AuAlAsI (R3m), +1.6% biaxial strain in the (0001) plane, other dimensions held / PBE / average distance from each atom to its closest neighbor 2.522 Å / min. Au–1NN distance 2.421 Å / maximum distance from Au to its first-shell neighbors 2.421 Å
ScAlAs2 (P3m1) / PBE / G_VRH 14.87 GPa / Hill-averaged Young's modulus 41.10 GPa / C11 82.63 GPa / C12 41.79 GPa / C13 46.25 GPa
HfSnO4 (P2/c) / PBE / me* 0.42 mₑ
SnVS2Se2 (P-6m2) / PBE+D3(BJ) / E_form -0.41 eV atom⁻¹
Ni2ZnGe (Fm-3m) / PBE / D(E) averaged from about 0.2 eV below to about 0.2 eV above EF 0.475 states/eV per atom / average electron speed at the Fermi level 6.395 10⁵ m/s
Ga2In3As5 (R3m) / HSE06 / theoretical minimum direct band gap 0.409 eV
PtFe3 (R-3m) / PBEsol / total magnetic moment per atom 2.07 μB/atom; vs experiment: PtFe3 (Cu3Au type, Pm-3m): saturation moment per atom 2.24 μB (0 K, ordered state)
antimony triselenide (Pnma) / HSE06@PBE / theoretical bandgap energy 1.19 eV; vs experiment: band gap 1.2 eV (orthorhombic)